Computed values

At the r²SCAN on HSE06 geometries level, the Al-Hf pair (Al(Zr)–Hf(Zr)) in baddeleyite (O2Zr) (charge 0, spin 1/2, about C1 symmetry, nucleus: O with 1 Al at 1.85 Å and 2 Zr at 2.04 to 2.16 Å, 2.68 Å from the atom with the most spin) (remark: a lower, rearranged state exists; in a test radical the isotropic part was over 25% off the all-electron value) shows a Fermi contact hyperfine coupling a_iso of ¹⁷O of -8.90 MHz and an axial component of the ¹⁷O hyperfine tensor, (A∥ − A_iso)/2 of -8.14 MHz.

At the r²SCAN on HSE06 geometries level, the La-Sc pair (La(Hf)–Sc(Hf)) in monoclinic HfO2 in P21/c (charge -1, spin 1/2, about C1 symmetry, nucleus: O with 3 Hf at 2.04 to 2.13 Å, 4.88 Å from the atom with the most spin) (remark: this charge is never the stable one; in a test radical the isotropic part was over 25% off the all-electron value) shows a Fermi contact hyperfine coupling a_iso of ¹⁷O of -4.41 MHz and an axial component of the ¹⁷O hyperfine tensor, (A∥ − A_iso)/2 of -3.58 MHz.